Task: estimate the PBEsol result for KLaSe2 [#166].
Answer: volume per atom 31.4 Å³/atom